{"formula": "amorphous Hf0.5Zr0.5O2 on amorphous SiO2", "case": "Zr atom (bonded to 6 O at 2.01 to 2.47 Å; 4.5 Å from the defect's centre; 6.1 Å into the amorphous Hf0.5Zr0.5O2 from the interface) at interstitial H (charge -1; 3.0 Å into the amorphous Hf0.5Zr0.5O2 from the interface) in a stack", "xc": "PBEsol ΔSCF on HSE06 geometries", "remark": "atoms' shifts narrowly missed their lab check; one small model of the interface", "core-level Zr 3d binding-energy shift (relative to the mean line inside the amorphous Hf0.5Zr0.5O2 without the defect) [eV]": 0.11, "initial-state part of the Zr 3d shift (relative to the mean line inside the amorphous Hf0.5Zr0.5O2 without the defect) [eV]": 0.14, "final-state (screening) part of the Zr 3d shift (relative to the mean line inside the amorphous Hf0.5Zr0.5O2 without the defect) [eV]": -0.03}
{"formula": "amorphous ZrO₂ on an amorphous Al₂O₃ substrate", "case": "Zr atom (bonded to 6 O at 1.98 to 2.79 Å; 2.3 Å from the defect's centre; 1.7 Å into the amorphous ZrO2 from the interface) at an O vacancy (charge +2; 1.8 Å into the amorphous ZrO2 from the interface) in a stack", "xc": "HSE06 ΔSCF", "remark": "atoms' shifts narrowly missed their lab check; one small model of the interface; includes a wider rearrangement of the stack", "core-level Zr 3d binding-energy shift (relative to the same atom without the defect) [eV]": 0.56}